Calculated properties

At the r2SCAN level, ordered MgIn0.5Ga0.5 in P4/mmm shows a NN Mg–Ga separation of 2.92 Å and a minimum In–In interatomic distance of 3.14 Å.
At the r2SCAN+rVV10 level, BaBiFS2 in P4/nmm shows an E_hull of 26 meV atom⁻¹, a crystal binding energy relative to isolated atoms of 4.36 eV per atom, a density of 5.83 g/cm^3 and a spin-orbit-corrected formation energy per atom of -1.944 eV per atom.
At the r2SCAN level, Ca2FeNZn in P4/mmm shows a max. atomic-sphere spin moment ms of 2.29 μB.
At the r2SCAN+rVV10 level, ErNa2SbTe4 in P2/m shows an energy separation between the two highest valence bands of 0.84 eV.